CrAl in Fd-3m, +3% biaxial strain in the (110) plane / rMS-RPBEl / net magnetization 0.00 μB per atom
W₂SO₅ in P4mm, +3.6% shear deformation between [001] and [110] / HSE06 / theoretical minimum vertical band gap 1.807 eV / E(ε) − E(0) 0.464 meV atom⁻¹ / shear stress component 0.215 GPa
Ca₃In intermetallic in Cmcm / r²SCAN / average volume per atom 36.3 Å^3/atom
Ag₂PtI₃Br in Amm2 / r²SCAN / lowest zone-center optical phonon frequency (negative if imaginary) -60.45 cm⁻¹